First-principles data

Within CCSD(T)//ωB97X-D3(BJ), the gas-phase dissociative ionization e⁻ + AsMe2(tBu) → AsMe2⁺ + tBu + 2 e⁻ (remark: not checked against measurements) is found to have a 0 K thermochemical threshold energy of 10.39 eV.
A surface Ta atom (bonded to 5 N, and to Cl of the adsorbate; 0.6 Å below the adsorbate-free surface's top heavy atom) beside intact adsorbed AlMe2Cl on clean cubic TaN(100) in a distorted geometry (surface coverage 0.65 nm⁻²) was studied in PBEsol ΔSCF on r2SCAN+rVV10 geometries (remark: its lab check passed, but had no case like this; the thin slab distorts; the surface is metastable, as it has a lower form; the slab is probably too thin, so it may be 0.4 eV off; its calibration, in a metal, may not carry over), where its Ta 4f7/2 BE (vs. E$_{F}$, one-point calibration to experiment) equals 23.75 eV.
The removal of one surface atom as GeO(g) on Ge(110) whose top Ge atoms each carry one H, after 26.5 O per nm² have adsorbed (1.36 nm² surface cell) was studied in r2SCAN+rVV10 (remark: not checked against measurements; a rebuilt layer, which a real surface needn't reach; an upper bound), where its ΔE$_{rem}$ (minimum over sites found, any ligands supplied by the surface) equals 2.91 eV.
the polar Pca2₁ phase of Hf$_{0.5}$Zr$_{0.5}$O$_{2}$ with 12.5 cat.% Sc and compensating vacancies on 3.12% of O sites ((001) thin film, +2% epitaxial strain, one Hf$_{14}$Zr$_{14}$Sc$_{4}$O$_{62}$ SQS supercell, lowest unconstrained path found for ferroelectric switching of 32 f.u.) was studied in HSE06 on r2SCAN+rVV10 geometries (remark: not checked against measurements), where its activation barrier for ferroelectric switching equals 18.4 meV per formula unit.
Within rev-vdW-DF2, an ordered monolayer of the sulfonic acid C10H5F17O3S (R-SO3H → RSO3* + ½ H2, R = 1H,1H,2H,2H-perfluorodecyl) on unmodified molybdenum (110) (surface density 2.86 molecules per nm², 1 in each cell) (remark: this kind of calculation missed its lab check; such changes were mostly too negative) is found to have a work function shift relative to the uncoated surface of -1.58 eV.
Within r2SCAN+rVV10, Ti_2/1T-PtSe$_{2}$ (monolayer) (lowest-energy motif found, surface reactions not excluded) (remark: an atom lies within the surface; it reacts with the surface, and a lower structure may well be missing) is found to have a minimum Ti–Ti distance within the cluster of 2.91 Å, a shortest distance to a surface Se atom of 2.35 Å, a cluster charge by Bader (QTAIM) partitioning of 3.29 e, a m$_{s}$ of the cluster (Hirshfeld, net) of 0.0 Bohr magnetons and an adhesion energy of the cluster to the support, without cluster relaxation energy (positive = attractive) of 10.11 eV.
an In dangling bond (backed by two P and one O) with Si in place of the In near the interface of Al2O3 on In-terminated InP(001) (0.3 Å into the InP from interface 2, the lower cation-terminated (001) face of InP against Al2O3) was studied in r2SCAN meta-GGA (remark: one site in one model; the defect moves or rebonds away from this site; not checked against measurements), where its passivation reaction energy (negative if exothermic) exchanging atoms with Si and tetragonal In (Fermi level at mid-gap of InP) equals 0.02 eV.
Within LAK on r2SCAN geometries, GaN:Hg (P63mc, [Hg] = 1.2×10²¹ cm⁻³, 2.78% of Ga sites) (regularly spaced neutral dopants, constrained to the pristine r2SCAN cell, no SO coupling) (remark: not checked against measurements; its carriers are neither clearly free nor bound; the valence band edge is ill-defined) is found to have a shift of the lowest minority-spin VBM-derived level upon doping of -0.142 eV, a minority-spin spectral weight of the lowest level of the split valence band edge of 64 %, a dopant-induced shift ΔE of the second-lowest sublevel of the minority-spin valence-band edge of 0.484 eV and a spectral weight of the 2nd-lowest sublevel of the split VB edge for minority spin of 31 %.